Calculated properties

Task: estimate the DFT-r2SCAN result for an extra W atom in amorphous Al3O3N (charge +4, mean over cells' lowest sites) (remark: this method missed its lab check; a learned potential made the glass).
Answer: distance from W to its nearest atom 1.86 Å

Task: estimate the DFT-PBEsol result for substitutional W on the Nb site at the 1/2⟨111⟩ screw dislocation in Nb in Im3̄m (Burgers vector 1/2⟨111⟩, line along ⟨111⟩, one defect per 8.5 Å of line).
Answer: distance from W to its nearest atom (at the core) 2.71 Å, Löwdin charge of W (at the core) 0.12 e, distance of its best site from the core's centre 8.9 Å and excess Voronoi volume of its best site in the clean core -0.6 %